Computed values

Crystal  Case  Functional  Remark  Packing density with the lower energy per molecule (2.25 vs. 4.51) [molecules/nm²]
hydroxylated monoclinic ZrO2(-111), with 4.5 bridging OH per nm²  ordered monolayer of the silanetriol C12H28O3Si (O-H* + R-Si(OH)3 → O-Si(OH)2R* + H2O, R = dodecyl)  r²SCAN+rVV10 on rev-vdW-DF2 geometries  this kind of calculation missed its lab check; the silanes aren't cross-linked; at one density or more, includes a rearrangement of the surface; at one density or more, protons moved, so the layer isn't quite the equation's product  2.25